DFT results

r²SCAN gives Ru2GeAl [P4/mmm] (on the lattice of Ru2GeSn) an average nearest-neighbor distance of 2.679 Å and an average nearest-neighbor distance at the 14-coordinate Al site of 2.895 Å.

PBEsol predicts that LiHg$_{2}$TlSe$_{2}$S$_{2}$ [C2, no. 5] has a calculated E$_{gap}$ of 0.20 eV.